- Cu2O [Pn-3m], vanadium (V, which isn't a vacancy) on Cu's site, in the growth that favours it most, with chemical potentials relative to the elements of -4.94 eV for V and 0 eV for Cu: r²SCAN with HSE06 band edges (remark: not checked against measurements) E_f(q = +2, EF = E_VBM) 3.08 eV, E_f(q = +1, EF = E_VBM) 3.52 eV, E_f(q = 0, EF = E_VBM) 4.84 eV, E_f(q = -1, EF = E_VBM) 6.26 eV, E_f(q = -2, EF = E_VBM) 8.60 eV, formation energy with the Fermi level at midgap 4.53 eV
- BN [F-43m], Li on B's site, in the growth that favours it most, with chemical potentials relative to the elements of -0.7 eV for Li and -1.6 eV for B: r²SCAN with HSE06 band edges (remark: not checked against measurements) E_f(q = +1, EF = E_VBM) 5.12 eV, E_f(q = 0, EF = E_VBM) 5.85 eV, E_f(q = -2, EF = E_VBM) 9.30 eV, formation energy with the Fermi level at midgap 3.51 eV
- ferroelectric LiNbO3 [R3c], vanadium (V, which isn't a vacancy) on Li's site, with the pure elements as reservoirs: HSE06 hybrid DFT (remark: a hybrid suits this metal reservoir poorly; not checked against measurements) E_f(q = -1, EF = E_VBM) 5.50 eV, E_f(q = -2, EF = E_VBM) 10.29 eV
- rhombohedral barium metatitanate [R3m], Cd-for-Ti substitution (Cd_Ti), growth conditions chosen to minimise the dopant's formation energy, chemical potentials of -1.42 eV (Cd) and -8.9 eV (Ti) referenced to the elements: r²SCAN with HSE06 band edges (remark: not checked against measurements) E_f(q = 0, EF = E_VBM) 2.46 eV, E_f(q = -2, EF = E_VBM) 3.91 eV, formation energy with the Fermi level at midgap -0.05 eV
- luzonite-type AlAs4Ga3, Co interstitial (Co_i), ordered phase of the alloy, optimal growth conditions for incorporation, Co chemical potential -0.17 eV relative to its elemental reference: r²SCAN with HSE06 band edges (remark: a lower state may be missing; not checked against measurements) E_f(q = +2, EF = E_VBM) 1.69 eV, E_f(q = +1, EF = E_VBM) 1.17 eV, E_f(q = 0, EF = E_VBM) 2.74 eV, E_f(q = -1, EF = E_VBM) 4.37 eV, formation energy with the Fermi level at midgap 2.01 eV
- tetragonal lead(II) titanate, Pt-for-Pb substitution (Pt_Pb), growth conditions chosen to minimise the dopant's formation energy, chemical potentials of 0 eV (Pt) and -1.58 eV (Pb) referenced to the elements: r²SCAN with HSE06 band edges (remark: not checked against measurements) E_f(q = +2, EF = E_VBM) 0.85 eV, E_f(q = +1, EF = E_VBM) 1.02 eV, E_f(q = 0, EF = E_VBM) 1.29 eV, formation energy with the Fermi level at midgap 1.29 eV
- zinc-blende ZnTe, Pd interstitial (Pd_i), at the chemical-potential limit giving the lowest formation energy, Δμ(Pd) = -0.44 eV (elemental reference): r²SCAN+rVV10 with HSE06 band edges (remark: a lower state may be missing; the defect may not keep this charge in a larger cell; not checked against measurements) E_f(q = +3, EF = E_VBM) 2.03 eV, E_f(q = +2, EF = E_VBM) 1.55 eV
- cubic lanthanum sesquioxide [Ia-3], Hf-for-La substitution (Hf_La), 8a site, 6-fold coordinated by O, average neighbour distance 2.45 Å, at the chemical potentials giving the lowest formation energy, μ_Hf = -0.01 eV and μ_La = -0.21 eV referenced to the elements: r²SCAN with HSE06 band edges (remark: a lower state may be missing; not checked against measurements) E_f(q = +1, EF = E_VBM) -3.45 eV, formation energy with the Fermi level at midgap -0.99 eV
- InAl3As4 [P-43m], C on In's site, an ordered alloy, in the growth that favours it most, with chemical potentials relative to the elements of 0 eV for C and -0.78 eV for In: r²SCAN with HSE06 band edges (remark: not checked against measurements) E_f(q = +1, EF = E_VBM) 3.15 eV, E_f(q = 0, EF = E_VBM) 4.45 eV, E_f(q = -1, EF = E_VBM) 6.12 eV, formation energy with the Fermi level at midgap 4.23 eV
- MgO2Zn [Pmc21], K interstitial (K_i), ordered phase of the alloy, optimal growth conditions for incorporation, K chemical potential -0.62 eV relative to its elemental reference: r²SCAN with HSE06 band edges (remark: a lower state may be missing; the host itself is unstable; the chemical potentials are unsure; not checked against measurements) E_f(q = +1, EF = E_VBM) 0.88 eV, formation energy with the Fermi level at midgap 2.82 eV
- Al8As7Sb [F-43m], Se-for-Sb substitution (Se_Sb), chemically ordered alloy, growth conditions giving the lowest formation energy, Δμ(Se) = -1.68 eV, Δμ(Sb) = -0.54 eV with respect to elemental Se and Sb: r²SCAN with HSE06 band edges (remark: not checked against measurements) E_f(q = +1, EF = E_VBM) -1.18 eV, E_f(q = -1, EF = E_VBM) 2.64 eV, formation energy with the Fermi level at midgap -0.35 eV
- MgSe4Zn3 [P-43m], Mo-for-Mg substitution (Mo_Mg), chemically ordered alloy, growth conditions giving the lowest formation energy, Δμ(Mo) = 0 eV, Δμ(Mg) = -1.83 eV with respect to elemental Mo and Mg: r²SCAN with HSE06 band edges (remark: an unsure finite-size correction; not checked against measurements) E_f(q = +4, EF = E_VBM) 0.69 eV, E_f(q = +3, EF = E_VBM) 0.13 eV